Simulation summary

Q: What does LAK on r2SCAN geometries give for an In atom (neighbours O at 2.05, 2.12, 2.18 and 2.19 Å; H at 1.72 Å; nearest metal In at 3.02 Å; 1.72 Å from the defect) at an O vacancy with one H 2.4 Å away (charge 0; as H on metal; the missing O was bonded to 3 In and 1 Ga; the metals nearest to the vacant site are Ga at 1.6 Å, In at 2.3 Å, In at 2.5 Å, In at 3.6 Å and Ga at 3.8 Å) in amorphous phase of In-Ga-Zn-O with 3:1:1 cation stoichiometry (remark: not checked against measurements; a learned potential made the glass; it may ionize in a larger cell; the isotropic part lacks core polarization; this form is never the stable one in HSE06)?
A: The isotropic part of the ¹¹⁵In hyperfine tensor is -161 MHz, the ¹¹⁵In hyperfine interaction along the principal axis of weakest coupling is -146 MHz, the A_mid(¹¹⁵In) (hyperfine principal value of intermediate magnitude) is -166 MHz and the largest-magnitude principal value of the ¹¹⁵In hyperfine tensor is -170 MHz.

Task: estimate the LAK on r2SCAN geometries result for an In atom (neighbours O at 2.07, 2.08, 2.14, 2.15 and 2.22 Å; nearest metal Zn at 2.98 Å; 6.47 Å from the defect) at an O vacancy holding one H (charge 0; as H on metal; the missing O was bonded to 2 Ga and 1 Zn; nearest metals Ga at 1.7 Å, Zn at 2.0 Å, Ga at 2.3 Å, Zn at 3.0 Å and Zn at 3.4 Å) in amorphous InGaZnO4 with a low mass density of 5.24 g cm⁻³ (remark: not checked against measurements; a learned potential made the glass; it may ionize in a larger cell; the isotropic part lacks core polarization; this form is never the stable one in HSE06).
Answer: isotropic part of the ¹¹⁵In hyperfine tensor 66.0 MHz, ¹¹⁵In hyperfine interaction along the principal axis of weakest coupling 64.0 MHz, A_mid(¹¹⁵In) (hyperfine principal value of intermediate magnitude) 64.6 MHz and largest-magnitude principal value of the ¹¹⁵In hyperfine tensor 69.5 MHz